Computed values

Crystal  Space group  Case  Functional  Calculated band gap [eV]
Ag$_2$CuAl$_4$  R3m  -  HSE06  0.00
La2YIn3S6  C2/m  +2.25% biaxial strain in the (010) plane, other dimensions held  HSE12  2.27